Computed values

| crystal | symmetry | system | functional | remark | result | measured |
|---|---|---|---|---|---|---|
| ordered Sn0.1Ge0.6Si0.3 | R3m | - | GFN1-xTB (tight binding) | - | density of states within about 0.4 eV of the Fermi energy 0.092 states/eV per atom | - |
| C2SiW | P63mc | - | DFT (r2SCAN) | - | density of states within about 0.4 eV of the Fermi energy 0.356 states/eV per atom | - |
| CN2Zr3 | P-1 | P substitutional on C, 1 in every 4 substituted | DFT (PBEsol) | - | density of states within about 0.4 eV of the Fermi energy 0.304 states/eV per atom | - |
| Al4CuRu | R-3m | - | rev-vdW-DF2 | - | density of states within about 0.4 eV of the Fermi energy 0.387 states/eV per atom | - |
| ordered HfSe1.5Te0.5 | P3m1 | As substitutional on Se (site 2 of 3), 1 in every 12 substituted | PBE+D3(BJ) | - | density of states within about 0.4 eV of the Fermi energy 0.226 states/eV per atom | - |
| La2NiSb4Zn | P-4m2 | neutral Sb on the Ni site, supercell of 32 atoms | DFT (r2SCAN) | - | density of states within about 0.4 eV of the Fermi energy 0.365 states/eV per atom | - |
| SnSi3 | P-6m2 | neutral Si vacancy (next to 1 Si and 3 Sn), 32-atom cell | DFT (LDA) | - | density of states within about 0.4 eV of the Fermi energy 0.190 states/eV per atom | - |
| C2SiV | P3m1 | neutral vacancy on the Si sublattice (site 1 of 2), supercell of 32 atoms | DFT (r2SCAN) | doubtful: the average over energy may be far from the value at the Fermi level itself, and can even change the other way | density of states within about 0.4 eV of the Fermi energy 0.440 states/eV per atom | - |
| rock-salt tin monophosphide | Fm-3m | - | DFT (PBEsol) | doubtful | density of states within about 0.4 eV of the Fermi energy 0.325 states/eV per atom | - |
| C15 ZrFe2 | Fd-3m | - | MS2 | - | density of states within about 0.4 eV of the Fermi energy 0.734 states/eV per atom; spin polarization near EF -11.80 %; largest single-site spin moment (m_max) 1.895 μ_B | ordered moment 1.56 μB (MgCu2 type, for Fe) |
| S2SnTe2Ti | P3m1 | neutral interstitial S, supercell of 24 atoms | DFT (PBEsol) | doubtful | density of states within about 0.4 eV of the Fermi energy 0.483 states/eV per atom | - |
| ordered MgAl0.5In0.5 | P2/m | Si substitutional on Al, 1 in every 8 substituted | DFT (PBEsol) | - | density of states within about 0.4 eV of the Fermi energy 0.410 states/eV per atom | - |
| Ge2Pd2Sr | I4/mmm | As substitutional on Ge, with 25% arsenic | optB88-vdW | - | density of states within about 0.4 eV of the Fermi energy 0.533 states/eV per atom | - |
| NbHfTe4 | P-6m2 | neutral Cu interstitial, 24-atom cell | r2SCAN+rVV10 | - | density of states within about 0.4 eV of the Fermi energy 0.477 states/eV per atom | - |
| NbMoSe2S2 | P3m1 | neutral Se-on-Mo antisite, 24-atom cell | SCAN | - | density of states within about 0.4 eV of the Fermi energy 0.499 states/eV per atom | - |
| ReSiZr | P31m | neutral H at an interstitial site, supercell of 27 atoms | DFT (PBEsol) | - | density of states within about 0.4 eV of the Fermi energy 0.198 states/eV per atom | - |
| InAl5 | P2/m | - | DFT (PBE) | - | density of states within about 0.4 eV of the Fermi energy 0.383 states/eV per atom | - |
| titanium nitride | P63/mmc | - | DFT (LDA) | - | density of states within about 0.4 eV of the Fermi energy 0.368 states/eV per atom | - |
| CMoNTa | P-6m2 | - | DFT (r2SCAN) | - | density of states within about 0.4 eV of the Fermi energy 0.418 states/eV per atom | - |
| lanthanum tritelluride | - | atomically thin sheet | DFT (r2SCAN) | - | density of states within about 0.4 eV of the Fermi energy 0.854 states/eV per atom | - |
| BiNbTe4 | Pmn21 | - | DFT (PBEsol) | - | density of states within about 0.4 eV of the Fermi energy 0.470 states/eV per atom | - |
| PdSe | P63/mmc | - | r2SCAN+rVV10 | - | density of states within about 0.4 eV of the Fermi energy 0.531 states/eV per atom | - |
| Pt3TeSe5 | Cm | neutral Te-on-Pt antisite (next to 5 Se and 1 Te), 27-atom cell | DFT (LDA) | - | density of states within about 0.4 eV of the Fermi energy 0.329 states/eV per atom | - |
| ordered Hf0.5Zr0.5Fe2 | P-6m2 | neutral vacancy on the Hf sublattice, supercell of 36 atoms | DFT (PBEsol) | - | density of states within about 0.4 eV of the Fermi energy 1.032 states/eV per atom; spin polarization near EF -5.62 %; total magnetic moment per cell 31.98 μ_B; largest single-site spin moment (m_max) 1.694 μ_B | - |